crystal  space group  case  functional  result
ScRhSi2  Pnma  n-type carriers  HSE06 with spin–orbit coupling  S (900 K, doping 1e+18 cm⁻³) 7 uV/K; S (900 K, doping 1e+19 cm⁻³) 7 uV/K; S (900 K, doping 1e+20 cm⁻³) 7 uV/K
LaNb7O19  P321  n-type carriers  r2SCAN with spin–orbit coupling  S (900 K, doping 1e+18 cm⁻³) -714 uV/K; S (900 K, doping 1e+19 cm⁻³) -516 uV/K; S (900 K, doping 1e+20 cm⁻³) -317 uV/K; S (900 K, doping 1e+21 cm⁻³) -117 uV/K